Simulation summary

tetragonal Mg₂PdAl (P4/mmm), uniaxial strain ε = -3.6% along [100] | PBEsol | mean atomic volume: 16.6 A^3/atom
tetragonal ScCoC (P4₂/mmc), magnetic moments reversed on every other (001) plane | PBEsol | mean atomic volume: 12.5 A^3/atom